{"compound": "chalcopyrite In₀.₅Ga₀.₅As", "method": "the study of doping limits (r2SCAN, against HSE06's band edges)", "E_F − E_V at the p-type doping limit [eV]": -0.67, "n-type doping limit (E_CBM − E_F) [eV]": -0.87}
{"compound": "Mo₅InB₅", "space_group": "Cmmm, #65", "method": "r²SCAN", "ΔE_f [eV per atom]": -0.5}
{"compound": "FeNiSi₂", "space_group": "P2₁, #4", "system": "(10-1)-oriented surface", "method": "r²SCAN", "work function Φ [eV]": 5.0}
{"compound": "YZrMnAl₃", "space_group": "P6₃mc, #186", "method": "r²SCAN", "maximum on-site magnetic moment [μ_B]": 3.61, "magnetic polarization J [T]": 0.00, "absolute DOS spin polarization at E_F [%]": 0.00, "energy of the lowest non-ferromagnetic order relative to the ferromagnetic state [meV per magnetic atom]": -28}
{"compound": "ordered In₀.₅Al₁.₅O₃", "space_group": "R3, #146", "method": "DD-RSH-CAM with spin-orbit coupling", "calculated bandgap difference (lowest direct − fundamental, DD-RSH-CAM) [eV]": 0.08}
{"compound": "LuCuSe2", "space_group": "P2/m", "method": "DD-r2SCANH with spin-orbit coupling", "calculated VBM–CBM gap [eV]": 1.7}
{"compound": "GaRh₃Se₆", "space_group": "I4₁/amd, #141", "method": "r²SCAN", "calculated VBM–CBM gap [eV]": 0.2}
{"compound": "Pd₆GaSb", "space_group": "P4/mmm, #123", "method": "r²SCAN", "ΔE_f [eV per atom]": -0.4}
{"compound": "K₆CdAs₂Se", "space_group": "R-3m, #166", "method": "r2SCAN+rVV10", "bulk modulus K [GPa]": 17}
{"compound": "Ge3Mo2O9", "space_group": "P-1", "method": "r2SCAN+U", "net magnetic moment μ [Bohr magnetons per atom]": 0.0}
{"compound": "Zr3GaC2Bi", "space_group": "P3m1", "method": "r²SCAN", "net magnetic moment μ [Bohr magnetons per atom]": 0.0}
{"compound": "NaPd₃AsP₅", "space_group": "C2/c, #15", "method": "GGA-PBEsol", "ρ_calc [g/cm^3]": 5.54}
{"compound": "MgAs2O6", "space_group": "P-31m", "system": "(10-11) surface", "method": "r²SCAN", "surface energy [J/m^2]": 1.1}
{"compound": "PbTi₂O₆", "space_group": "C2/m, #12", "method": "HSE", "calculated lowest direct bandgap [eV]": 2.58, "calculated band gap including spin-orbit coupling [eV]": 2.29}
{"compound": "C₃HB₂N₂", "space_group": "P-3m1, #164", "method": "r2SCAN+rVV10", "net magnetic moment μ [Bohr magnetons per atom]": 0.0}
{"compound": "Zr7Se12S2", "space_group": "P-3", "method": "r2SCAN+rVV10", "calculated lowest direct bandgap [eV]": 0.98}